Simulation summary

| Compound | System | Method | Remark | Result |
|---|---|---|---|---|
| pristine am-HfO2 surface | surface Hf atom (bonded to 6 O, and to O of the adsorbate; 2.0 Å below the adsorbate-free surface's top heavy atom) beside reacted acetylacetone (enol) (split into C5H7O2 (on Hf) and H (on O)), surface concentration Γ = 0.84 nm⁻² | r²SCAN ΔSCF on r²SCAN+rVV10 geometries | its lab check passed, but had no case like this; one small patch, and a learned potential made the glass; other products may be lower; less sure for a transition metal in a compound | binding energy offset of the hafnium 4f7/2 photoemission peak from the substrate's own peak 0.16 eV; initial-state part of BE(Hf 4f7/2) − BE(substrate Hf 4f7/2) 0.15 eV; final-state component of the Hf 4f7/2 CLS (referenced to the substrate line) 0.01 eV |
| clean Mo(110) | Hf atom (bonded to O, H and 11 C, and to Mo of the surface) of intact adsorbed Hf(MeCp)2Me(OMe), surface concentration Γ = 0.65 nm⁻² | RPBE ΔSCF on r²SCAN+rVV10 geometries | not checked against measurements; partly dissociated, with a bond stretched by over 18%; at best metastable, as a reacted form is lower; less sure for a transition metal in a compound | core-level Hf 4f7/2 binding-energy shift (relative to Hf bonded to O and 11 C in gaseous Hf(MeCp)2Me(OMe), after adding the adsorbate-free surface's work function) 0.02 eV |